Crystal; Space group; Case; Method; Result; observed
Rb2Ca2AsSb; P4mm; Sr substituting for Rb (next to 4 As, 4 Ca, 4 Rb and 2 Sb), under +1.5% of biaxial strain in the (001) plane, 1 in 8; DFT (PBEsol); "lattice constant a 5.292 Å; lattice constant c 7.997 Å; mean distance from the doped site to its 14 nearest neighbours 4.025 Å; change in volume per atom -0.649 %"; -
monoclinic In2HgSe4; C2; -; DFT (r2SCAN); "lattice constant a 8.408 Å; lattice constant b 11.66 Å; lattice constant c 5.946 Å; density 6.008 g/cm³; mean distance to the nearest neighbour 2.621 Å; mean distance from In to its 4 nearest neighbours 2.611 Å"; In2HgSe4 (defect chalcopyrite, I-4): density = 6.3 g/cm³
NbSe2Br2; -; Ti on the Nb site in a sheet, 1 in 6; DFT (PBEsol); "lattice constant a 6.582 Å; lattice constant b 11.65 Å; height between the outermost atoms 4.356 Å; mean distance from the doped site to its 9 nearest neighbours 2.700 Å; change in area per atom 0.298 %"; -
zinc-blende Si0.5Ge0.5; F-43m; In on the Si site, 1 in 16; DFT (PBEsol); "lattice constant a 5.586 Å; mean distance from the doped site to its 4 nearest neighbours 2.559 Å; change in volume per atom 1.604 %"; -